crystal & symmetry & method & remark & formation energy [eV per atom] & expt. \\
\hline
Ga₂ZnSiAs₄ & #121 & RPA@r²SCAN & - & -0.36 & - \\
AuInBa₂As₂ & #187 & SevenNet-0 (machine-learned potential) & - & -0.82 & - \\
MoTiGe & #129 & DFT (LDA) & doubtful: it includes the strain energy of another functional's geometry & -0.25 & - \\
B-Nb2O5 & C2/c & MACE-MPA-0 (machine-learned potential) & - & -2.72 & Nb2O5 (phase not stated): formation enthalpy -463.2 kcal/mol (298 K) \\
BeSe & #136 & PET-MAD-S 1.6 (machine-learned potential) & - & -0.88 & - \\
K2SnH6 & P-3m1 & DFT (LDA) & - & -0.13 & - \\
SrTa2Pt2 & I4/mmm & DFT (r2SCAN) & - & -0.41 & - \\
MgZnO2 & P3m1 & hybrid DFT (HSE06) & doubtful: it includes the strain energy of another functional's geometry & -2.16 & - \\
ZnLi₂Cl₂Br₂ & #65 & hybrid DFT (HSE06) & - & -1.53 & - \\
Sb2Te2O7 & C2/m & BEEF-vdW & - & -1.16 & - \\
Ga₂CaS₂Se₂ & #66 & DFT (PBEsol) & - & -1.07 & - \\
Ga₃InSb₂As₂ & #160 & PET-MAD-S 1.6 (machine-learned potential) & - & -0.31 & - \\
SnAg₂SeSTe & #9 & DFT (PBEsol) & - & -0.16 & - \\
Al₄NbZr & #216 & WC & - & -0.41 & - \\
Lu2SiSe & R-3m & PET-OMAD-S (machine-learned potential) & - & -1.14 & - \\
Pt₂Co₃Fe & #10 & DFT (r2SCAN) & - & -0.13 & - \\